Calculated properties

crystal; symmetry; system; method; remark; result
Ga6Rh4Y; P-6m2; Pt_Rh center (9-fold site), 1 in 12; PET-OMat-S (machine-learned potential); -; ΔE_sub -0.33 eV
BiGaCsH (11-20) surface; P3m1; 11.3 Å film; DFT (LDA); doubtful: it includes the strain energy of another functional's geometry; surface energy 0.43 J/m^2